Calculated properties

rhombohedral AlGaB3N5 (space group R3m, no. 160) was studied in HSEsol, where its calculated band gap equals 3.54 eV.
CsClBr6 (space group R-3m) was studied in HSE, where its calculated band gap equals 2.42 eV.
Within HISS, orthorhombic Cd3Sr2O5 (space group Immm, no. 71) (in the Sr2Zn3O5 lattice) (remark: doubtful) is found to have a calculated band gap of 1.39 eV.
trigonal W3S2Se4 (space group P3m1, no. 156) (in the Pt3S2Se4 lattice) was studied in rVV10, where its calculated band gap equals 0.00 eV.
monoclinic AlAgSSe (space group Pm, no. 6) was studied in HISS, where its calculated band gap equals 1.56 eV.
hexagonal AlNb4SiN2 (space group P-6m2, no. 187) was studied in rev-vdW-DF2, where its calculated band gap equals 0.00 eV.
Within DFT-LDA, cubic ZnAgPd2 (space group Fm-3m, no. 225) (at 4 GPa) is found to have a calculated band gap of 0.00 eV.
Within HSE, MnAu5 (space group P-62m) (at 9 GPa) is found to have a calculated band gap of 0.00 eV.
Within HSE, rhombohedral Ga3InP4 (space group R3m, no. 160) is found to have a calculated band gap of 1.93 eV.
orthorhombic MoTi3N2 (space group Imm2, no. 44) was studied in HSE, where its calculated band gap equals 0.00 eV.
Within revM06, rhombohedral TeSe2 (space group R-3m, no. 166) (remark: doubtful) is found to have a calculated band gap of 1.43 eV.
Co2C (space group Pnnm) (-0.75% biaxial strain in the (001) plane) was studied in LAK, where its calculated band gap equals 0.00 eV.
trigonal Al6N4PAs (space group P3m1, no. 156) (in the Ga6N4PAs lattice) was studied in HSE, where its calculated band gap equals 0.00 eV.
orthorhombic AlSc2YN4 (space group Pmmm, no. 47) was studied in HSE, where its calculated band gap equals 1.24 eV.
Within DFT-LDA, cubic MoSi (space group P2_13, no. 198) (in the VSi lattice) is found to have a calculated band gap of 0.00 eV.
orthorhombic SnCa2Se2S (space group Imm2, no. 44) was studied in TPSSh, where its calculated band gap equals 1.82 eV.
Within r²SCAN, orthorhombic SnSr3O4 (space group Amm2, no. 38) is found to have a calculated band gap of 2.32 eV.
Within AM05, tetragonal Cu2ZnSnS4 (copper zinc tin sulfide) (space group I-42m, no. 121) (+2.25% [100] uniaxial strain) (remark: doubtful: the gap is so narrow that the bands may be crossed or inverted) is found to have a calculated band gap of 0.03 eV.
tetragonal AgBaN2 (space group P4/mmm, no. 123) (in the BaAgO2 lattice) was studied in DFT-LDA, where its calculated band gap equals 0.00 eV.
Within HSE, tetragonal Hf4CN2 (space group I4/mmm, no. 139) is found to have a calculated band gap of 0.00 eV.
tetragonal Cd4SeSPo2 (space group I-4, no. 82) was studied in BLYP+SOC (remark: doubtful: the gap is so narrow that the bands may be crossed or inverted), where its calculated band gap equals 0.04 eV.
monoclinic GaTlSSe (space group C2/m, no. 12) was studied in HSE, where its calculated band gap equals 0.94 eV.
Within HSEsol, rhombohedral Cu3Ba (space group R-3m, no. 166) is found to have a calculated band gap of 0.00 eV.
Within TASK, scheelite zirconium orthogermanate (ε_biax = -0.75% in the (001) plane) is found to have a calculated band gap of 5.43 eV.